Simulation summary

rev-vdW-DF2 predicts that SnGeSSe (space group Pmc2_1, no. 26) ((001) biaxial strain, ε = +1%) has a volume per atom of 24.5 A^3/atom.
DFT-PBEsol gives BiSbTe3 (space group C2, no. 5) a volume per atom of 32.3 A^3/atom.